Calculated properties

* Si(100)-(2×1):Cl with one Cl per dimer atom, etch step (*Si)2(*SiCl)SiCl + HF(g) → (*Si)2SiClF + *SiHCl (HF breaking the Si-Si dimer bond), cell area 1.18 nm²: HSE06-D3(BJ)//r2SCAN+rVV10 (remark: r2SCAN+rVV10 missed its lab check on barriers) activation barrier relative to the adsorbed reactants 1.79 eV, transition-state energy relative to the separated reactants 1.66 eV, reverse activation energy 2.08 eV
* amorphous SiO2 with 1.4 free OH groups per square nanometre, ligand transfer O* + Htfac → O-H* + tfac* (tfac = trifluoroacetylacetonate), which hands tfac to a top Si atom (originally bonded to 4 O), 1.45 nm² supercell: r2SCAN+rVV10 (remark: not checked against measurements; one patch of a glass that a learned potential made; the site is in a strained three-membered ring; the surface is metastable, as it has a lower form) activation barrier relative to the adsorbed state 0.71 eV, transition-state energy relative to the separated reactants 0.08 eV, E_a,overall (largest rise from any state to a later one) 0.71 eV